Calculated properties

compound	symmetry	functional	result
RbCaAs	P4/nmm, no. 129	r2SCAN+rVV10	bulk modulus K 24 GPa
Hf2ZrCo2	P4/mbm	r2SCAN	net spin moment 0.00 μ_B/atom
Rb₂ScPuSe₄	P2/m, no. 10	r2SCAN+rVV10	average QTAIM atomic volume of Rb 28.0 Å^3; average QTAIM atomic volume of Sc 11.4 Å^3; average QTAIM atomic volume of Pu 21.5 Å^3; average QTAIM atomic volume of Se 36.7 Å^3
Na6Be2O5	P42/mnm	r2SCAN with spin–orbit coupling	spin-orbit-induced spin splitting in the valence band 0.00 meV; k-linear spin-splitting coefficient of the valence band 0.00 eV Å; SOC-induced conduction-band spin splitting 0.00 meV; spin-splitting coefficient α for conduction electrons 0.00 eV Å
NaPb₂MnCl₈	P2/m, no. 10	r2SCAN+U+rVV10	ρλ along the worst axis 791 ×10⁻¹⁶ Ω m²; degree of spin polarization of the current 100 %
CoIr₅	Amm2, no. 38	r2SCAN	logarithmic volume derivative of the magnetic moment 1.24; bulk modulus B 340 GPa
NbMo6Cr	Amm2	r2SCAN	Nb 4d partial density of states at the Fermi level per eV per Nb atom 0.30; Mo 4d partial density of states at the Fermi level per eV per Mo atom 0.35; Cr 3d partial density of states at the Fermi level per eV per Cr atom 0.53
Y₂Pt₃GeSi₄	P4̄m2, no. 115	r2SCAN	Y 4d partial density of states at the Fermi level per eV per Y atom 0.40; Pt 5d partial density of states at the Fermi level per eV per Pt atom 0.14; Ge 4s partial density of states at the Fermi level per eV per Ge atom 0.061; Ge 4p partial density of states at the Fermi level per eV per Ge atom 0.12; Si 3p partial density of states at the Fermi level per eV per Si atom 0.22
Th₂Cr₂C₃	C2/m, no. 12	r2SCAN	intraband plasma frequency 2.10 eV; Fermi velocity vF (rms) 2.39 ×10⁵ m/s; figure of merit ρ0λ 28.5 ×10⁻¹⁶ Ω m²; minimum unscreened plasma frequency 1.56 eV; largest principal plasma frequency 2.52 eV; ρ0λ along the best axis 19.6 ×10⁻¹⁶ Ω m²
Cu₃Ti(PO₄)₄	Pm, no. 6	r2SCAN	E_f -1.95 eV/atom
C₁₂H₁₀N₄O₃	P1̄, no. 2	r2SCAN+rVV10	average Bader charge of C 0.35 e; average Bader charge of H 0.17 e; average Bader charge of O -0.76 e; average Bader charge of N -0.92 e
Bi₂CdS₄	C2/m, no. 12	r2SCAN+rVV10	band gap pressure coefficient -47.1 meV/GPa; theoretical volume deformation potential of the band gap aV 1.90 eV; theoretical hydrostatic deformation potential of the lowest direct gap (dE/d ln V) 2.17 eV; bulk modulus B 40.3 GPa